DFT results

[HSE12s] Ta3Mo(0 0 1) surface [No. 129], film 13.0 angstroms in thickness (remark: doubtful: it includes the strain energy of another functional's geometry): surface energy = 2.78 J/m^2
[DFT (PBEsol)] Mg3N2(11-20) surface [No. 167], film 10.8 angstroms in thickness: surface energy = 1.63 J/m^2
[DFT (PBEsol)] Nb2Co [I4/mcm], (101) surface, 7.7 Å film: surface energy = 2.85 J/m^2
[DFT (r2SCAN)] TaNbAu2(0 1 0) surface [No. 35], film 8.4 angstroms in thickness: surface energy = 1.83 J/m^2
[HSEsol] Ca4Sn2N [I41/amd], (001) surface, 21.5 Å film (remark: doubtful: it includes the strain energy of another functional's geometry): surface energy = 0.59 J/m^2
[SevenNet-0 (machine-learned potential)] AgZnGaS3 [Cm], (010) surface, 5.7 Å film: surface energy = 0.33 J/m^2
[vdW-DF] Sc3HfCu2(1 1 0) surface [No. 123], film 9.0 angstroms in thickness (remark: doubtful: it includes the strain energy of another functional's geometry): surface energy = 1.40 J/m^2
[DFT (LDA)] SrTeO4(0 1 0) surface [No. 13], film 12.1 angstroms in thickness (remark: doubtful: it includes the strain energy of another functional's geometry): surface energy = 0.56 J/m^2
[DFT (r2SCAN)] Y4Ir2Pd(0001) surface [No. 166], film 15.6 angstroms in thickness: surface energy = 0.99 J/m^2
[r2SCAN+rVV10] MgVRu2(1 1 0) surface [No. 123], film 8.4 angstroms in thickness (remark: doubtful: it includes the strain energy of another functional's geometry): surface energy = 2.66 J/m^2
[hybrid DFT (HSE06)] K2Pb2Ge2O7 [P-3], (10-10) surface, 10.0 Å film: surface energy = 0.60 J/m^2
[DFT (PBEsol)] Ga5P2Sb3(1 0 0) surface [No. 44], film 8.3 angstroms in thickness: surface energy = 0.61 J/m^2